| Crystal | Space group | System | Functional | Average volume per atom [Å^3/atom] |
|---|---|---|---|---|
| trigonal In2GaP3 | P3m1 | (0001)-plane biaxial strain: -2.25% | GFN1-xTB (tight binding) | 24.2 |